{"compound": "In4N3As", "space_group": "P3m1", "system": "neutral vacant N site (Vac_N) (site 1 of 3), 32-atom supercell, referenced to the pure elements", "method": "optB88-vdW", "remark": "doubtful: it includes the strain energy of another functional's geometry", "defect formation enthalpy ΔHf [eV]": 1.4}